Simulation summary

- amorphous Al2O3 with 7.2 OH per nm², surface Al atom (bonded to 4 O, and to C of the adsorbate; 1.4 Å below the adsorbate-free surface's top heavy atom) beside reacted C2H2 (turned into C2H3O (with OH from the slab, on Al)), coverage 0.90 per nm²: r²SCAN ΔSCF on r²SCAN+rVV10 geometries (remark: one small patch, and a learned potential made the glass; the surface is metastable, as it has a lower form; other products may be lower) Al 2p3/2 CLS relative to the substrate component -0.10 eV, initial-state contribution to the Al 2p3/2 core-level shift relative to the substrate peak -0.23 eV, final-state contribution to the Al 2p3/2 core-level shift relative to the substrate peak 0.13 eV